First-principles data

Calculations on the reaction phenol → OPh* + H* (by O-H scission) on bare Ru(0001) slab (1.01 nm² periodic slab model) with optB88-vdW//r2SCAN+rVV10 (remark: not checked against measurements) yield a reaction energy (from the separated reactants to the adsorbed products, with the surface annealed) of -2.98 eV.